Simulation summary

According to LDA, Sc2Co3Al [P63/mmc] (on the lattice of Sc2Co3In) has a density of states within about 0.4 eV of the Fermi level of 1.273 states/eV per atom, a spin polarisation near the Fermi level of -40.86 % and a largest spin moment on one atom of 0.931 μB. According to GGA-PBEsol, Ga2In2B2AsSb5 [Pmm2] has a density of states within about 0.4 eV of the Fermi level of 0.071 states/eV per atom. According to GFN1-xTB (tight binding), RePt3S8 [C2/m] has a density of states within about 0.4 eV of the Fermi level of 0.505 states/eV per atom. At the vdW-DF-cx level, ZrNbC2 [P-3m1] shows a density of states within about 0.4 eV of the Fermi level of 0.286 states/eV per atom.